DFT results

crystal & symmetry & system & method & density of states N(E) averaged over approximately E$_F$ ± 0.4 eV [states/eV per atom] \\
\hline
Sc$_4$Ga$_3$Ge & Pmm2, No. 25 & - & rev-vdW-DF2 & 0.736 \\
Sc4Ir7Ge6 & Im-3m & - & MS-B86bl & 0.390 \\
CaNb$_6$Sn$_6$ & P6/mmm, No. 191 & substitutional Bi impurity at the Sn site (site 2 of 3), 1 out of 18 & SCAN+rVV10 & 0.460 \\
monoclinic Nb$_6$C$_5$ & - & substitutional Bi impurity at the Nb site (site 2 of 2), 1 out of 18 & BEEF-vdW & 0.340 \\